Simulation summary

crystal, symmetry, functional, result
monoclinic FeNi₃Pd₄, C2/m, DFT (r2SCAN), ⟨q_Bader⟩(Fe) 0.76 e; ⟨q_Bader⟩(Ni) 0.22 e; ⟨q_Bader⟩(Pd) -0.35 e
tetragonal TaMoGa, I4mm, DFT (r2SCAN), density of states at the Fermi energy including spin-orbit interaction 0.30 per eV per atom